Task: estimate the r²SCAN result for picromerite (K₂Mg(SO₄)₂·6H₂O) (remark: without LO-TO splitting).
Answer: top zone-centre optical mode 3503 1/cm

Task: estimate the r²SCAN result for Ga2O3 (P63/mmc) (remark: without LO-TO splitting).
Answer: top zone-centre optical mode 717 1/cm
When Ga2O3 (β, C2/m) is measured, the highest zone-centre phonon is 766.7 cm⁻¹ (298 K, Ag(10), highest Raman-active mode).

Q: What does r2SCAN+U give for Ag₂NiPdO₄ (silver nickel palladium oxide) (P2/m) (remark: without LO-TO splitting)?
A: The top zone-centre optical mode is 638 1/cm.

Q: What does r²SCAN give for TiK₂HF₇ (P2₁/m) (remark: without LO-TO splitting)?
A: The top zone-centre optical mode is 3263 1/cm.